DFT results

Crystal & Case & Method & Remark & Mean electrostatic potential at the atomic positions in layer 5 referenced to that in layer 4 (bottom layer counted first) [mV] & Interlayer electron transfer from layer 4 up to layer 5 [×10¹² cm⁻²] \\
\hline
5-layer stack of MoS2 in AbA BcB CaC AbA CaC stacking & stacking order: bottom → top, anions: uppercase & r2SCAN+rVV10 & not checked against measurements & 45.7 & -1.69 \\
5-layer stack of WS2 in AbA CaC BcB CbC BaB stacking & stacking order: bottom → top, anions: uppercase & r2SCAN+rVV10 & not checked against measurements & -60.4 & 1.71 \\